Simulation summary

With r2SCAN+rVV10, we obtain for BiI2Br in #12 a mean longitudinal optical phonon energy ħω_LO of 15 meV and a zero-frequency permittivity ε(0) used in polaron modelling of 39.3.
With r2SCAN, we obtain for CaBa2P2 in #72 a mean longitudinal optical phonon energy ħω_LO of 22 meV.